DFT results

1. substitutional O on the N site (O_N) in freestanding monolayer h-BN: HSE (remark: not checked against measurements) formation energy when neutral (from O2 gas and N2 gas) 1.54 eV
2. substrate-free 1L 2H-WSe2 containing an intralayer Pd interstitial: r²SCAN+rVV10 (remark: the same atoms are lower as another defect; not checked against measurements) E_f(q = 0), μ_Pd = μ(fcc Pd) 5.42 eV
3. extra Mo atom at an in-layer interstitial site of free-standing ML 2H-MoS2 at 2% compressive biaxial strain: r²SCAN+rVV10 (remark: the same atoms are lower as another defect; not checked against measurements) zero-charge defect formation energy, bcc molybdenum metal reservoir 5.03 eV, neutral defect formation energy (Mo-rich) 5.03 eV, neutral defect formation energy (S-rich) 7.76 eV
4. Au_S point defect in suspended monolayer 2H-WS2: rev-vdW-DF2 (remark: a lower bound, as the guest's own compounds aren't counted; not checked against measurements) E_form of the neutral defect, W-rich, Au reference: fcc bulk 2.44 eV, E_form of the neutral defect, S-rich, Au reference: fcc bulk 3.69 eV
5. W_Mo with an adjacent Te vacancy in freestanding single-layer 2H-MoTe2: rev-vdW-DF2 (remark: a lower bound, as the guest's own compounds aren't counted; not checked against measurements) formation energy in charge state 0, Mo-rich conditions, with W in equilibrium with bcc W 2.67 eV, formation energy in charge state 0, Te-rich conditions, with W in equilibrium with bcc W 2.41 eV
6. interstitial Mo inside the layer in free-standing monolayer 2H-MoSe2: HSE (remark: the same atoms are lower as another defect; not checked against measurements) zero-charge defect formation energy, bcc molybdenum metal reservoir 4.46 eV, neutral defect formation energy (Mo-rich) 4.46 eV, neutral defect formation energy (Se-rich) 6.77 eV